compound & symmetry & theory & volume [Å³ per atom] \\
\hline
LaTiY2O6 & P3m1 & SevenNet-l3i5 (machine-learned potential) & 13.5 \\
Cs2Zn3N2Se & P6/mmm & PET-OMAD-S+D3(BJ) (machine-learned potential) & 27.1 \\